Simulation summary

clean Ru(0001) surface, C atom (bonded to 3 H and Al, and to Ru of the surface; C-Al 2.11 Å, C-surface Ru 2.34 Å) of intact adsorbed AlMe3, coverage 0.99 per nm² by RPBE ΔSCF on r²SCAN+rVV10 geometries (remark: its lab check passed, but had no case like this; at best metastable, as a reacted form is lower) → C 1s binding energy (referenced to the Fermi level, calibrated to one measured line) 284.02 eV
α-cristobalite SiO2(101) with 2.4 OSiMe3 and 2.4 OH per nm², C atom (in C4F6; bonded to 2 F and C, and to C of the surface) of reacted hexafluorobutadiene (turned into C5H3F6 (with CH3 from the slab, on Si)), coverage 0.61 per nm² by HSE06 ΔSCF on r²SCAN+rVV10 geometries (remark: its lab check passed, but had no case like this; one of several forms of this termination; other products may be lower) → C 1s binding energy (referenced to the vacuum level of the adsorbate-free surface, calibrated to one measured line) 294.65 eV
clean m-HfO₂(1̄11), C atom (bonded to 2 H, N and C, and to Hf of the surface) of intact adsorbed Hf(NEtMe)4, coverage 0.76 per nm² by PBEsol ΔSCF on r²SCAN+rVV10 geometries (remark: its lab check passed, but had no case like this) → C 1s binding energy (referenced to the vacuum level of the adsorbate-free surface, calibrated to one measured line) 290.85 eV
hydroxylated α-Al2O3(0001), with 15.3 bridging OH per nm², C atom (in C6H15O3Si; bonded to 3 H and C; one of 3 alike) of the adsorbed product of the step O-H* + Si(OEt)4 → O-Si(OEt)3* + EtOH, coverage 0.73 per nm² by r²SCAN ΔSCF on r²SCAN+rVV10 geometries (remark: its lab check passed, but had no case like this; the product may have lower forms) → C 1s binding energy (referenced to the vacuum level of the adsorbate-free surface, calibrated to one measured line) 289.88 eV
amorphous InGaZnO₄ with a surface OH density of 6.9 nm⁻², C atom (in CO; bonded to O, and to O and In of the surface) of reacted CO (turned into CHO2 (with OH from the slab, on In and Zn)), coverage 0.86 per nm² by HSE06 ΔSCF on r²SCAN+rVV10 geometries (remark: its lab check passed, but had no case like this; one small patch, and a learned potential made the glass; the surface is metastable, as it has a lower form; other products may be lower; less sure, as electrons probably drifted into a level that the hole pulls down) → C 1s binding energy (referenced to the vacuum level of the adsorbate-free surface, calibrated to one measured line) 293.19 eV
clean Mo(110) surface, C atom (in C2H4; bonded to 2 H and C, and to 3 Mo of the surface) of the adsorbed product of the step Et* → CH2=CH2* + H* (earlier: Et is adsorbed alone), coverage 0.89 per nm² by RPBE ΔSCF on r²SCAN+rVV10 geometries (remark: the product may have lower forms) → C 1s binding energy (referenced to the Fermi level, calibrated to one measured line) 284.40 eV
clean (100) surface of silicon with p(2×2) ordering of buckled dimers, C atom (bonded to 3 H and Al) of intact adsorbed AlHMe2, coverage 0.85 per nm² by HSE06 ΔSCF on r²SCAN+rVV10 geometries (remark: its lab check passed, but had no case like this; at best metastable, as a reacted form is lower) → C 1s binding energy (referenced to the vacuum level of the adsorbate-free surface, calibrated to one measured line) 289.15 eV
TiN(111), with a full layer of O in the places of the next N, and H on one O in three, C atom (in C6H16N, which has no bond to the surface; bonded to 3 H and C; one of 3 alike) of reacted NEt3 (turned into C6H16N (with H from the slab, with no bond to the surface)), coverage 1.08 per nm² by PBEsol ΔSCF on r²SCAN+rVV10 geometries (remark: its lab check passed, but had no case like this; an idealized termination; other products may be lower; the hole is probably overscreened in this small cell; a charge-transfer final state, so the main line may lie higher) → C 1s binding energy (referenced to the Fermi level, calibrated to one measured line) 286.37 eV